First-principles data

We ran r2SCAN+U on orthorhombic Cs2MgSiO4 (space group Cmc2_1) and found that its heat of formation is -2.69 eV per atom. We ran r2SCAN on monoclinic HfSi2O6 (space group C2/c) and found that its heat of formation is -3.26 eV per atom. When monoclinic Mg15PbSn16As16P16 (space group C2) is calculated with HSEsol, the heat of formation is -0.33 eV per atom. We ran r2SCANh on triclinic Sc17Ir6AsO36 (space group P1) and found that its heat of formation is -2.95 eV per atom. We ran r2SCAN on tetragonal ThScRh8B8 (space group P-4m2) and found that its heat of formation is -0.60 eV per atom. We ran r2SCAN on orthorhombic Fe5Ga (space group Cmmm) and found that its heat of formation is -0.07 eV per atom. We ran r2SCAN on orthorhombic HfMoNi6 (space group Pmm2) and found that its heat of formation is -0.24 eV per atom. When Mg2Pd8Sb (space group C2/m) is calculated with r2SCAN, the heat of formation is -0.47 eV per atom. We ran r2SCAN on Pd3Se8 (space group R-3) and found that its heat of formation is -0.23 eV per atom. We ran r2SCAN on orthorhombic BaPd4P2 (space group Cmmm) and found that its heat of formation is -0.74 eV per atom. We ran PBEsol on monoclinic Hf3Zr2N4 (space group C2/m) and found that its heat of formation is -1.73 eV per atom. We ran r2SCAN+rVV10 on monoclinic Be5Te3Se2 (space group C2) and found that its heat of formation is -0.63 eV per atom. When triclinic Ag18Bi5RhSe18 (space group P1) is calculated with HSEsol, the heat of formation is -0.20 eV per atom. We ran r2SCAN on tetragonal LaPd6Te2 (space group I4mm) and found that its heat of formation is -0.54 eV per atom. When tetragonal Ta2Al (space group I4/mcm) is calculated with r2SCAN, the heat of formation is -0.21 eV per atom. Measurements on Ta2Al (P42/mnm) find a formation enthalpy of -34.2 kJ/mol (298 K, Knudsen effusion mass spectrometry). When DyPt2Si2 (space group P4/nmm) is calculated with r2SCAN, the heat of formation is -1.17 eV per atom. We ran r2SCAN on takedaite (tricalcium borate) and found that its heat of formation is -3.15 eV per atom. Experiment gives Ca3(BO3)2 (R-3c) a formation enthalpy of -3429.1 kJ/mol (298 K). When orthorhombic Nb15AgB16 (space group Cmm2) is calculated with r2SCAN, the heat of formation is -0.72 eV per atom. When rhombohedral Ba3Mo2O9 (space group R-3c) is calculated with r2SCAN+U, the heat of formation is -2.72 eV per atom. When hexagonal Nb2Mo2AlC3 (space group P6_3/mmc) is calculated with r2SCAN, the heat of formation is -0.42 eV per atom. We ran r2SCAN+rVV10 on trigonal AlGeTe3 (space group P-31m) and found that its heat of formation is -0.29 eV per atom. We ran r2SCAN on rock-salt germanium(II) selenide and found that its heat of formation is -0.14 eV per atom. In the lab, GeSe (Pnma) shows a formation enthalpy of -50.3 kJ/mol (298.15 K, fluorine combustion calorimetry). We ran r2SCAN on orthorhombic Ir16Ga48Cl (space group Fmmm) (non-spin-polarized) and found that its heat of formation is -0.37 eV per atom. We ran optB86b-vdW on orthorhombic Na2PdS2 (space group Cmc2_1) and found that its heat of formation is -0.90 eV per atom.